First-principles data

compound  theory  result
arsenic atom replacing silicon at film site 1, with 2 titanium and 4 silicon neighbours, in wide sample 4 of an amorphous Ti₀.₅₀Si₀.₅₀ contact to silicon  DFT-r2SCAN  dopant-induced volume change 4.02 Å3; residual energy after dopant removal 0.00076 eV; residual volume change after dopant removal (absolute value) 0.078 Å3
a-Hf₀.₅₀Si₀.₅₀/Si (contact sample 4, dopant: In_Si, plane 3, site 3, NN: 4 Si)  PET-MAD (a learned potential, unrelaxed)  segregation energy relative to the bulk -0.222 eV
Xe moving from one O to the next past their shared Si⁴⁺ in model A of non-crystalline SiO₂ (around site 60, with Si-O-Si angles of 133° and 140°)  DFT-HSE06  formation energy referenced to the atom in crystalline Si -7.10 eV; net energy change on hopping 0.800 eV
ruthenium (101̄1) grain boundary co-doped with nitrogen (interstitial site 1) and sulfur (tight substitutional site)  PET-MAD (a learned potential)  segregation energy normalized by the number of defects -0.525 eV; excess volume per unit area 1.70 angstrom
interfacial P in strained Si(111)/SiO₂ (ε = -7.0%, q = -1, hop path Si⁰→Si³⁺→O, model A, entry #13: r(Si–Si) = 2.34 Å, θ(Si–O–Si) = 133°)  r2SCAN (CP2K, on a learned potential's structure)  defect formation energy E_form (atom referenced to its energy in c-Si, reference host in the same charge state) 1.08 eV; net energy change on hopping 2.97 eV
O/Rh(111) (300 L O₂ at 600 K)  PET-MAD (a learned potential)  differential adsorption energy of atomic oxygen at the coverage reached -1.60 eV; average O adsorption energy -2.47 eV
Ne migration in the +1 charge state along O-Si⁴⁺-O at the Si(001)/SiO₂ interface under +2.0% strain (model B, around site 16, Si-O-Si angles 143° and 152°)  PET-MAD (a learned potential)  defect formation energy E_form (atom referenced to its energy in c-Si, reference host in the same charge state) -2.68 eV; migration barrier 0.171 eV
oxygen on Tc(0001)  r2SCAN (VASP, four layers)  oxygen adsorption energy (θ = 1/4 ML) -3.76 eV; differential adsorption energy of oxygen on going from 1/4 to 1/2 monolayer -3.53 eV; differential O adsorption energy from 1/2 to 1 ML -2.94 eV; Δφ(θ = 1/4 ML) 0.29 eV; out-of-plane O vibration frequency at 1/4 monolayer 519 cm^-1
Cu Σ5(210) GB (×2 cell) + C_i (site 2) + Cu vacancy (loose site)  r2SCAN (our DFT code, on a learned potential's structure, mesh ang: 32)  segregation energy normalized by the number of defects -0.344 eV; grain boundary energy (GBE) 1.27 J/m²
B hopping along Si³⁺-Si³⁺-O at a Si(001)/SiO2 interface, model B (entry 2: Si-Si 2.26 Å, Si-O-Si 125°)  HSE06 (CP2K, on relaxed structures)  formation energy referenced to the atom in crystalline Si 4.09 eV; net energy change on hopping -2.23 eV
Σ5 (310) boundary in molybdenum containing a substitutional sulfur impurity at the expanded site  LDA (SIESTA, unrelaxed, minimal basis)  specific resistance 0.6809 fΩ m²
Mo Σ3(110) twist GB with C_i at site 1  PET-MAD (a learned potential, grain ang: 20, relaxed ang: 15)  segregation energy normalized by the number of defects -0.601 eV; grain boundary energy (GBE) 0.179 J/m²; excess volume per unit area 0.219 angstrom
a-Zr₀.₅₀Si₀.₅₀/Si (contact sample 3, dopant: Ga_Si, plane 3, site 1, NN: 4 Si)  PET-MAD (a learned potential, unrelaxed)  segregation energy relative to the bulk -0.00108 eV
Σ5(310) grain boundary in molybdenum with oxygen segregated to interstitial site 3  LDA (CP2K, unrelaxed, minimal basis)  specific resistance 0.657 fΩ m²
a Σ5(210) grain boundary in Ir with P in hole 1  r2SCAN (CP2K, on a learned potential's structure)  specific resistance 0.6297 fΩ m²
Tl jump along Si¹⁺→O→Si⁴⁺ (crossing no. 34, θ(Si–O–Si) = 164°) in SiO₂/Si(110) interface structure A strained by -7.5%  PET-MAD (a learned potential)  formation energy referenced to the atom in crystalline Si 2.36 eV; net energy change on hopping 0.292 eV